We ran r2SCAN on HfPd3Al2 [P-3m1] and found that its calculated band gap is 0.0 eV.
When the (010) surface of Rb2MgZn2Se4 [C2/m] (8.0 Å film) is calculated with r2SCAN+rVV10, the calculated band gap is 1.8 eV.
When a sheet of TaVMo2O11 [R3m] (1 layer) is calculated with r2SCAN+D3(BJ), the calculated band gap is 1.7 eV.
We ran HSE06 on ordered In0.6Ga0.4P0.2As0.8 [Imm2] and found that its calculated band gap is 0.7 eV.
We ran HSEsol on the (110) surface of V5Cr4Ni [P4/mmm] (6.1 Å film) and found that its calculated band gap is 0.0 eV.
When the (010) surface of In3NP2 [Imm2] (11.9 Å film) is calculated with HSE06, the calculated band gap is 0.7 eV.
When Ba2AuN(11-20) [R-3m] (t_film = 10.0 Å) is calculated with HSE12s+SOC, the calculated band gap is 0.9 eV.
We ran LDA on MnFe2Co3 [Cmmm] and found that its calculated band gap is 0.0 eV.